Simulation summary

crystal & system & method & remark & result \\
\hline
amorphous Al2O3 with 7.2 OH per nm² & reaction O-H* + HfCp2Cl2 → O-Hf(C5H5)Cl2* + CpH (HfCp2Cl2 = dichlorobis(cyclopentadienyl)hafnium), 1.11 nm² cell & r2SCAN+rVV10 & not checked against measurements; one patch of a glass that a learned potential made; the slab has a lower form & energy of the adsorbed products relative to the separated reactants -1.34 eV; ΔEr for non-interacting reactants going to non-interacting products -0.78 eV; energy of desorption of the volatile product 0.56 eV \\
surface reaction MoO2(CH3)I(ads) + H(ads) → MoO2I(ads) + CH4(ads) on Mo(321) & - & rev-vdW-DF2 & this method puts whole depositions too far uphill & reaction energy relative to isolated adsorbed species, without coadsorbate interactions 0.63 eV \\
CCH2OH* dissociation to CCHOH* + H* at the (0001) surface of ruthenium & - & RPBE//rev-vdW-DF2 & not checked against measurements & reaction energy relative to isolated adsorbed species, without coadsorbate interactions -0.45 eV \\
dissociation of adsorbed TiHNCl into adsorbed TiNCl and H on the N/Ti-terminated TiN(100) surface & - & optB88-vdW//rev-vdW-DF2 & this method puts whole depositions too far uphill & reaction energy relative to isolated adsorbed species, without coadsorbate interactions 1.20 eV \\
amorphous HfO2 surface bearing 6.7 OH groups per nm² & reaction [C6H6N]* + HfCl4 → Cl* + [C6H6N]HfCl3 at a full inhibitor layer of aniline (bound by aniline + OH* → C6H6N* + H2O; 4.2 per nm²), A = 1.19 nm² per cell & r2SCAN+rVV10 & not checked against measurements; one patch of a glass that a learned potential made & energy of the adsorbed products relative to the separated reactants -0.91 eV; ΔEr for non-interacting reactants going to non-interacting products 0.02 eV \\
CHCHCHO* dissociation to CHCHCH* + O* at the (111) surface of copper & - & optB88-vdW//rev-vdW-DF2 & not checked against measurements & reaction energy relative to isolated adsorbed species, without coadsorbate interactions 0.71 eV \\
clean Si(100) p(2×2) with asymmetric dimers & etch step (*Si)2(*SiI)SiI → the surface without it + SiI2(g) (SiI2 leaving, with its neighbour's I; once the site has reacted with 1 I2), surface area of 1.18 nm² per cell & HSE06-D3(BJ)//r2SCAN+rVV10 & not checked against measurements; for the first to leave a perfect terrace; it's only for a move to another site & ΔE to the adsorbed final state, prior to desorption 3.15 eV \\
methylated amorphous SiO2 (a model of SiOCH), with 2.8 Si-CH3 and 1.4 OH per nm², carrying the product of O-H* + Ru(cymene)(chd) → O-Ru(cymene)(chd·H)* & reaction Ru(cymene)(chd·H)* + H2 → RuH(cymene)* + chd·H2, 1.45 nm² cell & HSE06-D3(BJ)//r2SCAN+rVV10 & not checked against measurements; one patch of a glass that a learned potential made; the slab may have a lower form & energy of the adsorbed products relative to the separated reactants -0.18 eV; ΔEr for non-interacting reactants going to non-interacting products 0.29 eV; energy of desorption of the volatile product 0.47 eV \\
reaction MeCpH* → (MeCp)* + H* on Ir(111) & MeCpH: 1-methylcyclopentadiene & rev-vdW-DF2 & not checked against measurements & reaction energy relative to isolated adsorbed species, without coadsorbate interactions -0.37 eV \\
W (110), bare & reaction 2 SiC4H11O3* → SiC4H10O3* + C4H10 + SiH2O3* at a full inhibitor layer of butyltrihydroxysilane (bound by Si(nBu)(OH)3 → SiC4H11O3* + ½ H2; 5.4 per nm²), A = 1.48 nm² per cell & r2SCAN+rVV10 & this method missed its lab check on layers' densities and losses; other bonds change too; the products may lie far above their lowest places & reaction energy with products adsorbed -0.20 eV \\
amorphous Si3N4 film surface with NH2 and NH site densities of 4.3 and 4.3 nm⁻², respectively & reaction N-H* + B2H6 → N-B2H5* + H2, A = 1.16 nm² per cell & HSE06-D3(BJ)//r2SCAN+rVV10 & not checked against measurements; its edge-sharing tetrahedra may be unusually reactive; one patch of a glass that a learned potential made; other bonds change too; the slab has a lower form & energy of the adsorbed products relative to the separated reactants -0.79 eV; ΔEr for non-interacting reactants going to non-interacting products -0.70 eV; energy of desorption of the volatile product 0.09 eV \\
CH2CO* dissociation to CH2C* + O* at the (211) surface of rhodium & - & r2SCAN+rVV10//rev-vdW-DF2 & not checked against measurements; the slab's lower magnetic state isn't used & reaction energy relative to isolated adsorbed species, without coadsorbate interactions -0.20 eV \\